When the Hᵢ–Cl_S center in zinc-blende ZnS (charge 0, atom: Cl with 4 Zn at 2.36 to 2.79 Å, part of the defect) is calculated with r2SCAN ΔSCF (remark: such values missed their lab check, which had only other elements), the ΔEB(Cl 2p) relative to Cl_S (q = +1) is -1.09 eV, the initial-state contribution to the Cl 2p core-level shift relative to substitutional Cl on the S site in charge state +1 is -1.18 eV and the core-hole screening contribution to the Cl 2p binding-energy shift with respect to substitutional Cl_S with charge +1 is 0.09 eV.